Compound  Symmetry  System  Functional  Remark  Result
crystalline BAs (F-43m) containing 3.12 C_B impurities per hundred B sites (1.1×10²¹ cm⁻³)  -  neutral dopants on a regular lattice, r2SCAN cell of the dopant-free crystal, SOC off  DFT-r2SCAN  not checked against measurements  Fermi level above the conduction band edge (undoped host with as many electrons in rigid bands) 0.301 eV; density of states at the Fermi level (undoped host with as many electrons in rigid bands) 6.7e+21 per eV per cm³
amorphous InGaZnO4 generated with a cooling rate of 3 K/ps  -  O atom (bonded to 1 In and 3 Zn at 1.85 to 2.13 Å), quenched, defect-free, sample ID 6  HSE06 on r2SCAN geometries  such values missed their lab check; a learned potential made the glass; the sign means little, as η is near 1  quadrupole coupling C_Q of ¹⁷O 2.69 MHz
α-phase Ga2O3 (space group R-3c) with 6.25% of the Ga atoms replaced by In (2.6×10²¹ cm⁻³)  -  neutral dopants on a regular lattice, r2SCAN cell of the dopant-free crystal, SOC off  TASK on r2SCAN geometries  the same calculation in HSE06 missed its lab check  calculated change in the band gap on doping (between the host-like band edges) 0.014 eV
amorphous Ta2O5 with 4.7 OH per nm²  -  surface O atom (bonded to H and Ta, and to Hf of the adsorbate; donating an H bond to O; 1.1 Å below the adsorbate-free surface's top heavy atom) beside the adsorbed product of the step O-Hf(NEtMe)3* + H2O → O-Hf(NEtMe)2(OH)* + HNEtMe (earlier: Hf(NEtMe)4 binds at O-H and loses NEtMe as HNEtMe), coverage 0.79 per nm²  r2SCAN ΔSCF on r2SCAN+rVV10 geometries  its lab check passed, but had no case like this; one small patch, and a learned potential made the glass; the surface is metastable, as it has a lower form; the product may have lower forms  core-level O 1s binding energy (from the vacuum level of the adsorbate-free surface, calibrated to one measured line) 536.36 eV; core-level O 1s binding-energy shift (relative to the substrate's own line) 1.13 eV; initial-state part of the O 1s shift (relative to the substrate's own line) 0.18 eV; final-state (screening) part of the O 1s shift (relative to the substrate's own line) 0.95 eV
gaseous Ga(acac)  -  name: (acetylacetonato)gallium  binary-encounter-Bethe (BEB) theory on G0W0 levels//ωB97X-D3(BJ)  not checked against measurements  total electron-impact ionization cross section at 70 eV 18.8 Å²; total electron-impact ionization cross section at 100 eV 18.6 Å²; total electron-impact ionization cross section at 200 eV 15.2 Å²; total electron-impact ionization cross section at 500 eV 9.36 Å²; total electron-impact ionization cross section at 1000 eV 5.82 Å²
bare Pt(111) surface  -  Zn atom (in C2H5Zn; bonded to C, and to 3 Pt of the surface) of the adsorbed product of the step ZnEt2 → ZnEt* + Et*, coverage = 0.94/nm2  r2SCAN+rVV10  the program warned about the relaxation's electronic state; the product may have lower forms  bond length Zn-C 1.95 Å; shortest bond length Zn-Pt (to the surface) 2.54 Å; longest bond length Zn-Pt (to the surface) 2.58 Å; height above the adsorbate-free surface's top heavy atom 2.0 Å
NbSi2  P6_222, No. 180  hydrogen trapped by the silicon vacancy, H coordinated by 1 Si and 1 Nb  DFT-r2SCAN  -  shortest H-Si distance 1.68 Å; shortest H-Nb distance 1.92 Å; distance of H from the nearest ideal Si site (a vacated one) 1.06 Å
monoclinic HfO2  -  oxygen vacancy next to a substitutional calcium impurity at the hafnium site, charge -1, spin 1/2, on the O site with 3 Hf at a mean 2.08 Å, about C1 symmetry, nucleus: Hf with 6 O at 2.04 to 2.23 Å, 3.44 Å from the atom with the most spin  DFT-HSE06  hardly checked against measurements for such a metal; the orbital term is left out, and may be large; the isotropic part lacks core polarization  principal ¹⁷⁷Hf hyperfine value (smallest in size) 92.3 MHz; principal ¹⁷⁷Hf hyperfine value (middle in size) 96.8 MHz; principal ¹⁷⁷Hf hyperfine value (largest in size) 127 MHz
O vacancy near the interface of a-Al2O3 on In2O3(001) in the bixbyite (Ia-3) structure  -  interface 2, depth 1.1 Å into a-Al2O3, CN(Al) = 3, CN(In) = 1  HISS  one site in one model; a nearby site is lower; a lower state of another sort isn't counted; not converged with the cell's size; a charge may be bound only by the small cell; a lower structure may be missing; the same calculation in HSE06 missed its lab check  effective correlation energy U (charge +1) -1.21 eV
β-Ga2O3  C2/m, No. 12  substitutional iron impurity at the gallium site, Ga octahedral site, q=+1, 2 unpaired spins, no phonon scattering by free carriers, 1E20 cm-3  r2SCAN + T-matrix and Boltzmann transport  this method missed its lab check on dopants that give free carriers; the defect's scattering is probably a little low; leaves out scattering by the defect's spin or reorientation; the change in the bonds probably reaches beyond the atoms calculated  mean phonon-defect scattering rate from the force-constant change alone (1.5 THz) 0.43 ns⁻¹; mean phonon-defect scattering rate from the force-constant change alone (2 THz) 1.9 ns⁻¹; mean phonon-defect scattering rate from the force-constant change alone (3 THz) 7.0 ns⁻¹; mean phonon-defect scattering rate from the force-constant change alone (4 THz) 29 ns⁻¹; mean phonon-defect scattering rate from the force-constant change alone (6 THz) 35 ns⁻¹
Cu  Fm-3m, No. 225  step kink (step edge ∥ [1-10]) on the (110) surface, from the unreconstructed (15 17 -3) vicinal surface, kink spacing 7.6 Å, terrace width 9.5 Å  r2SCAN+rVV10 on rescaled PBEsol geometries  this method missed its lab check; not converged with the slab's thickness or the k-mesh  mean distance between thermal kinks (estimated at 25 °C for independent kinks) 110 nm
the gas-phase ligand exchange TiBr4 + TiCl4 → TiBr3Cl + TiBrCl3  -  -  ωB97X-D3(BJ)  -  reaction entropy at 298 K and 1 bar 24.8 J/(mol K); zero-point contribution to the reaction enthalpy 0.1 kJ/mol
single Mo atom adsorbed on the Al(111) surface at a biaxial tensile strain of 1.5%  -  -  transition-state theory on RPBE with r2SCAN+rVV10's prefactor  not checked against measurements; functionals disagree on its spin; the prefactor is assumed, and may be tenfold off  rate per path of exchange with a surface atom (25 °C) 5.8e+10 s⁻¹; rate per path of exchange with a surface atom (100 °C) 1.3e+11 s⁻¹
gas-phase reaction Mo(CO)5 + Si(NH2)(OSiH3)3 → MoH(NHSi(OSiH3)3)(CO)5  -  second reactant: a molecular model of an amino group on oxide; surface modeled: silicon oxynitride  PW6B95-D3(BJ)//ωB97X-D3(BJ)  not checked against measurements; the pair has a much lower bound form, so the molecule may stay on the site instead; the path may end in a higher isomer of the product  reaction enthalpy at 298 K 22.1 kJ/mol
3C-SiC  -  platinum interstitial, ground-state configuration along the migration path  DFT-HSE06  a rival form or path lies close; not checked against measurements  lowest principal value of the elastic dipole (positive if it expands the crystal) (charge +2, Fermi level at the valence band top) 26.2 eV; middle principal value of the elastic dipole (positive if it expands the crystal) (charge +2, Fermi level at the valence band top) 27.3 eV; highest principal value of the elastic dipole (positive if it expands the crystal) (charge +2, Fermi level at the valence band top) 46.5 eV
Hf0.5Zr0.5O2 (orthorhombic) between TiN(111) contacts  -  added F atom (bonded to 1 Zr at 2.15 Å and 3 Ti at 2.18 to 2.22 Å; 1.1 Å outside the electrode's outer plane that the polarization points towards) at F on O's site (1.1 Å outside the electrode's outer plane that the polarization points towards) in a stack  DFT-r2SCAN  one small model of the interface; includes a wider rearrangement of the stack; atoms move off their sites; the stack's own moments are left out  Bader charge of F (ground state) -0.84 e
the reaction cyclo[C(CH3)(O)CHCCHCH]* → cyclo[C(CH3)(O)CHCCCH]* + H* on Rh(100)  -  -  RPBE//rev-vdW-DF2  -  activation barrier from the adsorbed reactant 0.63 eV
HfZrO4  Pc  Mg on Hf's site next to Sc on Hf's site, an ordered alloy, in its lowest form at each charge  DFT-r2SCAN  not checked against measurements  lowest principal value of the elastic dipole (positive if it expands the crystal) (charge -1, Fermi level at the valence band top) -4.0 eV; middle principal value of the elastic dipole (positive if it expands the crystal) (charge -1, Fermi level at the valence band top) 6.8 eV; highest principal value of the elastic dipole (positive if it expands the crystal) (charge -1, Fermi level at the valence band top) 10.9 eV
alpha-quartz SiO2  P3_221, No. 154  lithium interstitial next to a substitutional aluminum impurity at the silicon site, charge +1, spin 1/2, about C1 symmetry, nucleus: Si with 4 O at 1.60 to 1.64 Å, 3.85 Å from the atom with the most spin  r2SCAN on HSE06 geometries  HSE06, which gave the structure, may spread the hole too far  net spin on the atom (in its Voronoi cell) -0.002 electrons
the aqueous cleavage of the Ge-Si bond of GeH3-SiH3 (a cluster model of SiGe) by HF with H3O⁺  -  3 further explicit waters, etchant at 1 mol/L, its parts already together, direct path with no adduct  LC-ωPBE-D3(BJ)/SMD//B3LYP-D4  this method missed its lab check  Gibbs energy of the reactant complex relative to the separated reactants (25 °C) 29.6 kJ/mol; Gibbs energy of the transition state relative to the separated reactants (Ge-F forms, Ge-Si breaks and 3 H transfers, 25 °C) 199.2 kJ/mol; Gibbs energy of the product complex relative to the separated reactants (25 °C) 12.7 kJ/mol
PdAl  P2_13, No. 198  aluminum vacancy next to the nitrogen interstitial  r2SCAN + defect scattering theory  not checked against measurements; another form may be the real one  residual resistivity in the dilute limit 54.8 μΩ cm per at.%
amorphous mixed oxide of indium, gallium and zinc in the atomic proportions 1:3:6  -  O atom (neighbours Ga at 1.84 Å (which has 4 O), Zn at 1.84 Å (3 O), Ga at 1.87 Å (4 O); 3.2 Å from the defect) at an O vacancy (charge +2; the missing O was bonded to 2 Ga and 1 Zn; nearest metals Ga at 1.8 Å, Zn at 1.9 Å, Ga at 2.7 Å, In at 3.1 Å and Zn at 3.1 Å)  LAK ΔSCF on r2SCAN geometries  not checked against measurements; a learned potential made the glass; without the cell's charged background, about 0.2 eV higher per unit of positive charge  core-level O 1s binding-energy shift (relative to its element's mean in the defect-free film) 0.78 eV
the transition state of the gas-phase ligand exchange NiH(tmeda)Cl + BH3 → NiH2(tmeda) + BH2Cl  -  singlet path; tmeda: tetramethylethylenediamine  ωB97X-D3(BJ)  -  magnitude of the imaginary frequency 300 cm-1; Ni-B distance (additional bond between the two reactants) 2.00 Å; Ni-B Mayer bond order (additional bond between the two reactants) 0.51; total Hirshfeld charge on the first reactant's atoms -0.03 e
AuSn  P6_3/mmc, No. 194  cleavage along the (0001) plane, isostructural with NiAs, split between atomic planes initially 1.40 Å apart, exposing Sn on one face and Au on the opposite face  DFT-r2SCAN  -  density of broken bonds 24.3 per nm²; longitudinal elastic stiffness along the plane's normal 151 GPa
fluorinated w-ZnO(10-10), 11.9 F nm⁻²  -  surface Zn atom (bonded to 2 O and F, and to 2 F of the adsorbate; 2.5 Å below the adsorbate-free surface's top heavy atom) beside reacted NF3 (split into NO (with O from the slab, with no bond to the surface) and 3 × F (on Zn)), coverage = 0.75/nm2  r2SCAN ΔSCF on r2SCAN+rVV10 geometries  its lab check passed, but had no case like this; the surface is metastable, as it has a lower form; other products may be lower  core-level Zn 2p3/2 binding-energy shift (relative to the substrate's own line) 0.77 eV; initial-state part of the Zn 2p3/2 shift (relative to the substrate's own line) 0.22 eV; final-state (screening) part of the Zn 2p3/2 shift (relative to the substrate's own line) 0.55 eV
the gas-phase abstraction TaH3Cp2 + NH2 → TaH2Cp2 + NH3  -  -  PW6B95-D3(BJ)//ωB97X-D3(BJ)  the same calculation in ωB97M-V missed its lab check on transition metals' reaction enthalpies; strong spin-orbit coupling is left out  reaction enthalpy at 298 K -181.1 kJ/mol
CuCl(110) slab  -  ligand transfer Cl* + Al(CH3)3 → CH3* + AlCl(CH3)2, which hands CH3 to a top Cu atom (originally bonded to 3 Cl), lateral cell area of 1.60 nm²  HSE06-D3(BJ)//r2SCAN+rVV10  not checked against measurements; the whole slab distorted, so it may not be the real surface  energy of the most strongly bound state found (relative to the separated reactants) -0.85 eV
amorphous In-Ga-O with In:Ga = 1:5  -  O atom (bonded to 3 Ga; to 1 In and 3 Ga without the defect; 2.89 Å from the defect) at an O vacancy (charge 0; the missing O was bonded to 3 Ga; nearest metals Ga at 1.5 Å, Ga at 1.6 Å, Ga at 2.1 Å, Ga at 3.3 Å and Ga at 3.4 Å)  LAK on r2SCAN geometries  such values missed their lab check; a learned potential made the glass  quadrupole coupling C_Q of ¹⁷O 2.77 MHz
hexagonal La2O3, clean (0001) surface  -  ordered monolayer of the carboxylic acid C5H10O2 (R-COOH → RCOO* + H*, R = butyl, H* on a surface anion), surface density 3.74 molecules per nm², 2 in each cell  BEEF-vdW on rev-vdW-DF2 geometries  this kind of calculation missed its lab check; such changes were mostly too negative; includes a rearrangement of the surface  change in work function on coating (the step in the vacuum level, with no band bending) -0.83 eV
CH3NH2 adsorbed on RuAl(110) exposing both Al and Ru atoms  -  -  optB88-vdW//rev-vdW-DF2  the same calculation in rev-vdW-DF2 missed its lab check  adsorption energy (negative if bound) -1.24 eV; formation energy (against CH4(g), NH3(g) and H2(g)) -0.21 eV
amorphous In-Zn-O with In:Zn = 1:5  -  Zn atom (bonded to 4 O at 1.91 to 2.08 Å), quenched, defect-free, sample ID 3  HSE06 on r2SCAN geometries  such values missed their lab check; a learned potential made the glass; the sign means little, as η is near 1  quadrupole coupling C_Q of ⁶⁷Zn 15.0 MHz
adsorbed PH3 on the hydroxylated (001) surface of monoclinic ZrO2, with 7.5 bridging OH groups per nm²  -  associative (non-dissociative) adsorption at 0.93 nm⁻²  r2SCAN+rVV10  not checked against measurements  adsorption energy (negative if bound) -0.53 eV